First-principles data

crystal & system & theory & remark & result \\
\hline
B-doped SiGe (F-43m, 6.25% of Si sites substituted, 1.5×10²¹ cm⁻³) & atomically ordered alloy, neutral dopants on a regular lattice, r2SCAN cell of the dopant-free crystal, SOC off & HSE06 on r2SCAN geometries & not checked against measurements & number of valence-band holes per acceptor 1; calculated EC − EV of the undoped host 1.091 eV \\
2H-MoS2 (P63/mmc) with P on 1% of the S sites (3.7×10²⁰ cm⁻³) & bulk layered crystal, periodic array of neutral dopants, at the undoped r2SCAN+rVV10 lattice, no spin-orbit coupling & LAK on r2SCAN+rVV10 geometries & not checked against measurements & number of valence-band holes per acceptor 1 \\
crystalline Si3Ge (P-4m2) with 2.5×10²⁰ cm⁻³ of B impurities at 0.694% Si-site occupancy & ordered alloy, periodic array of neutral dopants, site beside 4 Si, at the undoped r2SCAN lattice, site symmetry -42m, no spin-orbit coupling & DFT-r2SCAN & not checked against measurements; another form is close in energy, and other methods may prefer it & number of valence-band holes per acceptor 1 \\
2H-MoTe2 (P63/mmc) with Ta on 3.12% of the Mo sites (4.1×10²⁰ cm⁻³) & bulk layered crystal, periodic array of neutral dopants, at the undoped r2SCAN+rVV10 lattice, no spin-orbit coupling & TASK on r2SCAN+rVV10 geometries & not checked against measurements & number of valence-band holes per acceptor 1 \\
F-43m InAs containing 5.6×10²⁰ cm⁻³ of Zn_In defects (3.12% of In sites) & neutral dopant repeated periodically, cell clamped at the dopant-free r2SCAN+rVV10 lattice, SO coupling ignored & HSE06 on r2SCAN geometries & not checked against measurements & number of valence-band holes per acceptor 1; calculated EC − EV of the undoped host 0.385 eV \\
2H-WS2 (P63/mmc) with P on 1.56% of the S sites (5.7×10²⁰ cm⁻³) & bulk layered crystal, periodic array of neutral dopants, at the undoped r2SCAN+rVV10 lattice, no spin-orbit coupling & HSE06 on r2SCAN+rVV10 geometries & not checked against measurements & number of valence-band holes per acceptor 1; calculated EC − EV of the undoped host 1.576 eV \\
SiGe (F-43m) with Tl on 6.25% of the Ge sites (1.5×10²¹ cm⁻³) & ordered alloy, periodic array of neutral dopants, at the undoped r2SCAN lattice, no spin-orbit coupling & LAK on r2SCAN geometries & not checked against measurements & number of valence-band holes per acceptor 1 \\
F-43m SiGe containing 7.3×10²⁰ cm⁻³ of Tl_Ge defects (3.12% of Ge sites) & atomically ordered alloy, neutral dopants on a regular lattice, r2SCAN cell of the dopant-free crystal, SOC off & DFT-r2SCAN & not checked against measurements & number of valence-band holes per acceptor 1 \\
In-doped SiGe (F-43m, 6.25% of Ge sites substituted, 1.5×10²¹ cm⁻³) & atomically ordered alloy, neutral dopants on a regular lattice, r2SCAN cell of the dopant-free crystal, SOC off & HSE06 on r2SCAN geometries & not checked against measurements & number of valence-band holes per acceptor 1; calculated EC − EV of the undoped host 1.091 eV \\
Be-doped InP (F-43m, 6.25% of In sites substituted, 1.2×10²¹ cm⁻³) & neutral dopant repeated periodically, cell clamped at the dopant-free r2SCAN+rVV10 lattice, SO coupling ignored & DFT-r2SCAN & not checked against measurements & number of valence-band holes per acceptor 1 \\
Si (Fd-3m) with Tl on 1.56% of the Si sites (7.7×10²⁰ cm⁻³) & periodic array of neutral dopants, at the undoped r2SCAN lattice, no spin-orbit coupling & HSE06 on r2SCAN geometries & not checked against measurements & number of valence-band holes per acceptor 1; calculated EC − EV of the undoped host 1.142 eV \\
crystalline germanium (Fd-3m) with 2.0×10²⁰ cm⁻³ of indium impurities occupying 0.463% of the lattice sites & non-SOC calculation, ordered array of neutral impurities, host at its undoped r2SCAN lattice constants, conduction band edge defined at L & LAK on r2SCAN geometries & not checked against measurements & number of valence-band holes per acceptor 1 \\
zinc-blende SiC (3C, F-43m) with 3.7% Ga substitution on the Si sublattice (1.8×10²¹ dopants/cm³) & periodic charge-neutral doping, pristine r2SCAN lattice constants, SOC not included & TASK on r2SCAN geometries & not checked against measurements & number of valence-band holes per acceptor 1 \\
SiGe (F-43m) with B on 0.926% of the Ge sites (2.2×10²⁰ cm⁻³) & ordered alloy, periodic array of neutral dopants, at the undoped r2SCAN lattice, no spin-orbit coupling & TASK on r2SCAN geometries & not checked against measurements & number of valence-band holes per acceptor 1 \\